{"formula": "cubic silicon (Si)", "sg": "Fd-3m, #227", "case": "substitutional V on the Si site at the 30° Shockley partial dislocation, Burgers vector 1/6⟨112⟩, line along ⟨110⟩, glide plane (111), core structure: glide set, with its core atoms paired along the line, one defect per 15.4 Å of line", "xc": "HSE06 on r2SCAN geometries", "remark": "not checked against measurements", "most stable charge state (at the core, Fermi level at mid-gap) [e]": -1, "most stable charge state (in the bulk, Fermi level at mid-gap) [e]": -1, "transition level above the bulk valence band (0/-1, at the core) [eV]": 0.56, "transition level above the bulk valence band (0/-1, in the bulk) [eV]": 0.23}
{"formula": "amorphous InGaO_x (In/Ga = 3/1)", "case": "O atom (bonded to 2 In and 1 Ga; 3.78 Å from the defect) at an O vacancy holding two H (charge 0; as two H on metals; the missing O was bonded to 2 In and 2 Ga; nearest metals Ga at 2.1 Å, In at 2.1 Å, Ga at 2.2 Å, In at 2.5 Å and Ga at 3.3 Å)", "xc": "LAK on r2SCAN geometries", "remark": "such values missed their lab check; a learned potential made the glass", "quadrupole coupling C_Q of ¹⁷O [MHz]": 4.80}
{"formula": "(2×1)-reconstructed Si0.5Ge0.5(100) surface with each dimer atom terminated by one chlorine atom", "case": "etch step (*Ge)2SiCl2 + HCl(g) → (*Ge)SiCl3 + *GeH (HCl breaking the Si-Ge back bond; once the site has reacted with 1 Cl2), at the silicon atom that originally has 2.03 and 2.09 Å Si-Cl bonds and 2.37 and 2.43 Å Si-Ge bonds, losing the 2.37 Å bond, 1.22 nm² per cell", "xc": "RPBE//r2SCAN+rVV10", "remark": "not checked against measurements; includes the strain of a crowded layer; one random arrangement of the alloy", "adsorption energy before reaction (negative if bound) [eV]": 0.09, "reaction energy (from the separated reactants to the product, at the best site found) [eV]": -0.29}
{"formula": "clean surface of InGaZnO4 in the amorphous phase", "case": "surface Zn atom (bonded to 3 O, and to O of the adsorbate; 1.6 Å below the adsorbate-free surface's top heavy atom) beside intact adsorbed W(CO)6, adsorbate coverage of 0.86 per nm²", "xc": "PBEsol ΔSCF on r2SCAN+rVV10 geometries", "remark": "its lab check passed, but had no case like this; one small patch, and a learned potential made the glass; a bond of the surface opens", "core-level Zn 2p3/2 binding-energy shift (relative to the substrate's own line) [eV]": 0.32}
{"formula": "α-cristobalite SiO2(101) surface with 4.9 single silanol groups per nm²", "case": "N atom (in C3H10HfNO2; bonded to 2 C and Hf) of the adsorbed product of the step O-Hf(NEtMe)2(OH)* + H2O → O-Hf(NEtMe)(OH)2* + HNEtMe (earlier: Hf(NEtMe)4 binds at O-H and loses NEtMe as HNEtMe, then H2O replaces the grafted group's NEtMe with OH, releasing HNEtMe), adsorbate coverage of 0.61 per nm²", "xc": "PBEsol ΔSCF on r2SCAN+rVV10 geometries", "remark": "its lab check passed, but had no case like this; the product may have lower forms", "core-level N 1s binding energy (from the vacuum level of the adsorbate-free surface, calibrated to one measured line) [eV]": 403.60}
{"formula": "Ir", "sg": "Fm-3m", "case": "Al-Al pair (Al on Ir's site), 108-site supercell, 4.72 Å apart, on lattice sites 4.72 Å apart, sharing 2 host neighbours", "xc": "r²SCAN", "remark": "this method missed its lab check on indium's pairs in Cu and Ag", "binding energy (positive if they attract) [eV]": -0.063}
{"formula": "SiI2OC(CH3)(CHC(CH3)(O)) adsorbed on Ru/Si-terminated CsCl-type RuSi(110)", "xc": "r2SCAN+rVV10//rev-vdW-DF2", "remark": "the same calculation in rev-vdW-DF2 missed its lab check", "formation energy (against CH4(g), H2O(g), SiH4(g), HI(g) and H2(g)) [eV]": 1.41}
{"formula": "wurtzite Al0.67Sc0.33N with Y on 8.33% of the cation sites", "case": "stress-free, one quasi-random Al28Sc16Y4N48 cell, uniform polarization reversal through the layered hexagonal structure", "xc": "HSE06 on r2SCAN+rVV10 geometries", "theoretical band gap (at the transition state) [eV]": 2.39}
{"formula": "4H-SiC", "sg": "P63mc", "case": "Cl on C's site next to interstitial H, 4H polytype, charge +2, on the C site with 4 Si at 1.89 Å, atom: C with 4 Si at 1.83 to 1.90 Å, 3.2 Å from the defect", "xc": "r²SCAN", "Bader charge of C (ground state) [e]": -2.72, "change in the Bader charge of C (from the perfect crystal) [e]": 0.01}
{"formula": "adsorbed Ru monomer on Cu(111) stretched biaxially by 1.5%", "xc": "transition-state theory on r2SCAN+rVV10", "remark": "not checked against measurements; only a scale, as the barrier is under 3 kT", "rate per path of hopping in the easiest direction (25 °C) [s⁻¹]": 6.6e+11, "rate per path of hopping in the easiest direction (100 °C) [s⁻¹]": 8e+11, "rate per path of hopping in the easiest direction (250 °C) [s⁻¹]": 1e+12, "rate per path of hopping in the easiest direction (400 °C) [s⁻¹]": 1.2e+12}
{"formula": "TiN(100) (clean surface)", "case": "reaction Mo(MeCp)(CO)2(NO) → O* + C8H7MoNO2* (Mo(MeCp)(CO)2(NO) = dicarbonyl(methylcyclopentadienyl)(nitrosyl)molybdenum) at a full inhibitor layer of acetylacetone (enol) (bound by Hacac → C5H7O2* + ½ H2; 3.4 per nm²), supercell area 1.78 nm², p_gas = 10 Pa", "xc": "transition-state theory on r2SCAN+rVV10", "remark": "not checked against measurements; its electronic state is in doubt; with estimated vibrations", "Arrhenius activation energy of the reaction from the adsorbed state (250 °C) [eV]": 1.72, "log10 of the prefactor of the reaction from the adsorbed state in s⁻¹ (250 °C)": 10.5, "log10 of the rate constant of the reaction from the adsorbed state in s⁻¹ (250 °C)": -6.1}
{"formula": "N at the Σ5 (210)[001] symmetric tilt grain boundary of Rh (fcc)", "case": "interstitial solute, areal density 6.19 nm⁻²", "xc": "r²SCAN", "shortest N-Rh distance [Å]": 1.94, "Bader charge of the N solute [e]": -0.89, "expansion normal to the boundary, relative to the clean one [Å]": 0.42}
{"formula": "amorphous Ta2O5 surface with an OH density of 4.7 nm⁻²", "case": "reaction [C5H7O2]* + HfCl4 → Cl* + [C5H7O2]HfCl3* at a full inhibitor layer of acetylacetone (enol) (bound by Hacac + OH* → C5H7O2* + H2O; 3.1 per nm²), supercell area 1.27 nm², p_gas = 10 Pa", "xc": "transition-state theory on HSE06-D3(BJ)//r2SCAN+rVV10", "remark": "not checked against measurements; from a constrained structure, not a true saddle; in the adsorbed product the ligand only bridges to the surface; one patch of a glass that a learned potential made; the product can fall back, so it assumes a further step that takes 1 s; the slab has a lower form; the top may be a constrained point on the way into the layer; with estimated vibrations", "log10 of the net rate per site in s⁻¹, ignoring competing reactions (150 °C)": -6.5, "log10 of the net rate per site in s⁻¹, ignoring competing reactions (250 °C)": -5.3, "log10 of the net rate per site in s⁻¹, ignoring competing reactions (350 °C)": -4.4}
{"formula": "β-Si3N4(0001) with NH2 and NH coverages of 6.0 and 6.0 nm⁻²", "case": "gain peak (mostly the bend of NH bonded to two Si) in the infrared difference spectrum (after less before, reacting groups only, field normal to the surface, 20 cm-1 line width) of the step N-H* + MoF6 → N-MoF5* + HF, in-plane cell area of 1.5 nm²", "xc": "r2SCAN+rVV10", "remark": "such values missed their lab check in r2SCAN+rVV10; the product may have lower forms", "harmonic wavenumber [cm-1]": 1193}
{"formula": "HfN(100) slab with Hf/N termination and a CN adsorbate layer", "case": "in-plane cell area 1.03 nm²", "xc": "RPBE//rev-vdW-DF2", "remark": "not checked against measurements", "mean formation energy per adsorbate (1.0 per nm², against CH4(g), NH3(g) and H2(g)) [eV]": 1.75, "mean formation energy per adsorbate (2.9 per nm², against CH4(g), NH3(g) and H2(g)) [eV]": 1.88, "mean formation energy per adsorbate (3.9 per nm², against CH4(g), NH3(g) and H2(g)) [eV]": 1.94, "mean formation energy per adsorbate (4.9 per nm², against CH4(g), NH3(g) and H2(g)) [eV]": 2.01, "mean formation energy per adsorbate (5.8 per nm², against CH4(g), NH3(g) and H2(g)) [eV]": 2.11, "mean formation energy per adsorbate (6.8 per nm², against CH4(g), NH3(g) and H2(g)) [eV]": 2.24}
{"formula": "the gas-phase ion-pair formation e⁻ + TiF4(CO) → TiF3(CO)⁺ + F⁻ + e⁻", "xc": "B2GP-PLYP-D3(BJ)//ωB97X-D3(BJ)", "remark": "not checked against measurements", "thermochemical threshold energy at 0 K [eV]": 10.27}